Simulation summary

β-silicon carbide, substitutional O impurity at the C site, net spin 0 μB at charge +2 and 1 μB at charge +1 / HISS / mass-weighted atomic displacement between the relaxed +2 and +1 charge states: 0.21 amu^½ Å / largest single-atom relaxation between charge states +2 and +1: 0.01 Å